Computed values

An In atom (bonded to 6 O; 3.07 Å from the defect) at interstitial H (charge -1; as H on metal; nearest metals Zn at 1.7 Å, Zn at 1.8 Å, In at 3.1 Å, In at 3.4 Å and Zn at 3.7 Å) in underdense amorphous InGaZnO4 of density 5.24 g/cm³ was studied in r2SCAN (remark: not checked against measurements; a learned potential made the glass; the structure isn't a minimum in HSE06; usually not the lowest form at this charge; includes a lasting rearrangement of the glass; without the cell's charged background, about 0.2 eV higher per unit of positive charge; with the core hole its sign may differ), where its initial-state In 1s core-level binding energy shift relative to the In average in the defect-free film equals -0.11 eV and its In 1s binding energy shift without final-state effects, relative to the same atom in the absence of the defect equals -0.05 eV.